Simulation summary

Calculations on gas-phase negative ion formation via e⁻ + NbBr4 → NbBr3 + Br⁻ with r2SCAN-D4//ωB97X-D3(BJ) (remark: not checked against measurements) yield a thermochemical threshold at 0 K of 0.32 eV.
With ωB97M-V//ωB97X-D3(BJ), we obtain for the gas-phase dissociative ionization e⁻ + GeF4(NH3) → GeF4⁺ + NH3 + 2 e⁻ (remark: not checked against measurements) a thermochemical threshold at 0 K of 15.41 eV.
With r2SCAN-D4//ωB97X-D3(BJ), we obtain for the dipolar dissociation (DD) channel e⁻ + Ge(O)H → H⁻ + [GeO]⁺ + e⁻ (gas phase) (remark: not checked against measurements) a thermochemical threshold at 0 K of 11.05 eV.
With CCSD(T)//ωB97X-D3(BJ), we obtain for gas-phase negative ion formation via e⁻ + InOBr → InBr + O⁻ (remark: not checked against measurements) a thermochemical threshold at 0 K of 0.90 eV.
Calculations on the gas-phase EI fragmentation pathway CH2FCHF + e⁻ → CH2FCF + H⁺ + 2e⁻ (parent molecule: 1,2-difluoroethyl radical) with B2GP-PLYP-D3(BJ)//ωB97X-D3(BJ) (remark: not checked against measurements) yield a thermochemical threshold at 0 K of 17.46 eV.
Calculations on the gas-phase ion-pair formation e⁻ + Ru(allyl)Br → RuBr⁻ + allyl⁺ + e⁻ with ωB97M-V//ωB97X-D3(BJ) (remark: not checked against measurements) yield a thermochemical threshold at 0 K of 9.62 eV.
Calculations on the gas-phase EI fragmentation pathway RuO3F + e⁻ → RuO3 + F⁺ + 2e⁻ with ωB97M-V//ωB97X-D3(BJ) (remark: not checked against measurements) yield a thermochemical threshold at 0 K of 20.28 eV.
With PBE0-D3(BJ)//ωB97X-D3(BJ), we obtain for the gas-phase dissociative electron attachment e⁻ + WF4(OH) → WF3(OH)⁻ + F (remark: not checked against measurements) a thermochemical threshold at 0 K of 3.40 eV.
Calculations on gas-phase negative ion formation via e⁻ + SeO2F → SeO2 + F⁻ with PBE0-D3(BJ)//ωB97X-D3(BJ) (remark: not checked against measurements) yield a thermochemical threshold at 0 K of -1.29 eV.
With PBE0-D3(BJ)//ωB97X-D3(BJ), we obtain for the gas-phase dissociative ionization e⁻ + GaHMe → GaMe + H⁺ + 2 e⁻ (remark: not checked against measurements) a thermochemical threshold at 0 K of 15.24 eV.
With r2SCAN-D4//ωB97X-D3(BJ), we obtain for the gas-phase dipolar dissociation e⁻ + Ru(CO)2(PF3) → Ru(CO)(PF3)⁻ + CO⁺ + e⁻ (remark: not checked against measurements) a thermochemical threshold at 0 K of 14.09 eV.
With PBE0-D3(BJ)//ωB97X-D3(BJ), we obtain for the gas-phase dissociative electron attachment e⁻ + Sn(allyl)Me3 → SnMe3 + allyl⁻ (remark: not checked against measurements) a thermochemical threshold at 0 K of 1.82 eV.
Calculations on the dipolar dissociation (DD) channel e⁻ + InH2(NH3) → H⁻ + [InH(NH3)]⁺ + e⁻ (gas phase) with ωB97M-V//ωB97X-D3(BJ) (remark: not checked against measurements) yield a thermochemical threshold at 0 K of 7.83 eV.
With B2GP-PLYP-D3(BJ)//ωB97X-D3(BJ), we obtain for dissociative electron ionisation of an isolated Ru(CO)(PH3) molecule into Ru(CO)⁺, neutral PH3 and 2 outgoing electrons (remark: not checked against measurements; a ground state's spin is unsure) a thermochemical threshold at 0 K of 9.06 eV.
With PBE0-D3(BJ)//ωB97X-D3(BJ), we obtain for the gas-phase dissociative ionization e⁻ + Zn(Me-amd)2 → Zn(Me-amd)⁺ + Me-amd + 2 e⁻ (Me-amd: N,N'-dimethylacetamidinato) (remark: not checked against measurements) a thermochemical threshold at 0 K of 10.12 eV.
With r2SCAN-D4//ωB97X-D3(BJ), we obtain for the process e⁻ + CF3SO3H → CF3SO2⁻ + OH (DEA, gas phase) (parent molecule: trifluoromethanesulfonic acid) (remark: not checked against measurements) a thermochemical threshold at 0 K of 0.36 eV.